BEEF-vdW gives the KNa2VSe4(100) surface in I-42m, no. 121 (7.5 Å film) an ionization potential (IP) of 5.81 eV.

rVV10 gives CoSe2 in P-3m1 a formation energy per atom of -0.26 eV atom⁻¹. As measured, CoSe2 (phase not stated) has a formation enthalpy of -118.4 kJ/mol (298.15 K, direct synthesis calorimetry).

r2SCAN gives Ga3AlNAs3 in Pmm2 an a of 3.777 Å, a b of 3.841 Å and a c lattice constant of 10.54 Å.

HSE06+D3(BJ) gives a nanosheet of NbMoS4 in Pmmn, no. 59 (2 layers) a N(E) within ~0.2 eV of EF of 0.251 states/eV per atom.

HSE06 predicts that Fe substituting for Ge (6-fold site) in monoclinic CaGe2O5 (1 in 8) has an a of 6.573 Å, a b of 8.789 Å, a c lattice constant of 6.888 Å, an average bond length at the dopant site (6 nearest neighbors) of 1.934 Å and an atomic volume change ΔΩ/Ω0 of -0.144 %.

B3PW91 predicts that a neutral Al monovacancy in ordered Ga0.75Al0.25P in P-1, no. 2 (32-atom cell) (remark: doubtful: a missing or small moment may come from starting with too little spin, or none) has a calculated widest DOS gap near the Fermi level EF of 0.337 eV, a calculated gap between the highest occupied and lowest unoccupied levels of 0.000 eV, a net μ_spin per cell of 0.000 μB and a largest single-site spin moment (m_max) of 0.000 μB.

AM05 gives a neutral V vacancy (site 1 of 4) in V6WGe in Amm2 (32-atom cell, from the pure elements) (remark: doubtful: it includes the strain energy of another functional's geometry) a ΔEf of 2.93 eV.

PBEsol gives the (001) surface of Pt5NiCu6 in Immm (5.7 Å film) a mean nearest-neighbour distance of 2.547 Å, a slab thickness between the outermost nuclei of 3.739 Å and a minimum interatomic distance of 2.528 Å.

vdW-DF2 gives Ru2Co5Ni3 in P3m1, no. 156 a N(E) within ~0.4 eV of EF of 1.188 states/eV per atom, a spin polarization near EF of -33.19 % and a largest single-site spin moment (m_max) of 1.679 μB.

HSE06 predicts that Pb substituting for In in AgZn2InTe4 in I-42m, no. 121 (1 in 4) (remark: doubtful) has a calculated widest DOS gap near the Fermi level EF of 0.486 eV, a net μ_spin per cell of 0.500 μB and a largest single-site spin moment (m_max) of 0.062 μB.

r2SCAN gives β-cristobalite silicon dioxide in I-42d, no. 122 a median photon energy of the optical transitions of 14.28 eV.

PBEsol gives vanadium substituting for W in ordered W0.5Mo0.5Ni in P4/mmm, no. 123 (1 in 8) a N(E) within ~0.4 eV of EF of 0.957 states/eV per atom.

PBEsol gives YCrFeCoC in Pmmm, no. 47 a magnetization M of 0.41 μB per atom.

rev-vdW-DF2 predicts that Pd3In7 in Im-3m, no. 229 has a N(E) within ~0.4 eV of EF of 0.236 states/eV per atom.

r2SCAN predicts that La substituting for Sr in SrAu4Sn in F-43m, no. 216 (1 in 4) (remark: doubtful) has a substitutional energy of -0.56 eV.

r2SCAN gives In substituting for Mg (13-fold site) in Mg6YAg4 in P-6m2, no. 187 (1 in 18) a substitutional energy of -0.09 eV.